Calculated properties

compound  symmetry  theory  r2SCAN electron mean free path at 300 K [nm]
Sr2Ag5Cd5  Pmmm  phonons alone in r²SCAN, at 300 K  10.6
NdPt3B  P4mm  phonons alone in r²SCAN, at 300 K  36.8